Calculated properties

ωB97M-V/C-PCM//B3LYP-D4 gives the aqueous cleavage of the In-N bond of [In(OH)3-NH2]⁻ (a cluster model of InN in an alkali) by HF (3 further explicit waters, etchant at 1 mol/L, a path on which the metal first binds the new group) (remark: this method missed its lab check; the metal has fewer neighbors than in many solids, so may react far more easily than its film; the metal may hold too few waters; ωB97M-V's barriers on metals are below measured ones) a per-bond log10 TST rate (rate in s⁻¹) for 1 M etchant at T = 25 °C of 6.3. r2SCAN+rVV10//rev-vdW-DF2 predicts that the reaction Co(CH3NC(CH3)NCH2)* → Co* + CH3NC(CH3)NCH2* on Co/Si-terminated CoSi2(110) (remark: this method puts whole depositions too far uphill) has a reaction energy at infinite separation of the adsorbed species of -0.72 eV. DFT-r2SCAN gives SrTiO$_{3}$ in the cubic Pm-3m structure with 12.5% of the Ti atoms replaced by Zr (2.1×10²¹ cm⁻³) (periodically doped with neutral impurities, r2SCAN cell parameters from before doping, excluding SOC) (remark: not checked against measurements; forms that distort the whole host were lower) a ΔE of the lowest split CBM level (doped minus undoped) of 0.052 eV, an unfolding weight of the lowest-energy CBM sublevel of 74 %, a shift with doping of the next-to-lowest level of the split conduction band minimum (CBM) of 0.423 eV and a spectral weight (split conduction band edge, 2nd-lowest level) of 24 %. r2SCAN + T-matrix and Boltzmann transport predicts that Se on O's site in rutile SnO2 [P42/mnm] (neutral, Se relaxed off the site, 1e20 defects/cm³) (remark: this method missed its lab check) has an average phonon-defect scattering rate at 1.5 THz of 1.8 ns⁻¹, an average phonon-defect scattering rate at 2 THz of 10 ns⁻¹, an average phonon-defect scattering rate at 3 THz of 85 ns⁻¹, an average phonon-defect scattering rate at 4 THz of 70 ns⁻¹, an average phonon-defect scattering rate at 6 THz of 73 ns⁻¹ and an average phonon-defect scattering rate at 8 THz of 120 ns⁻¹.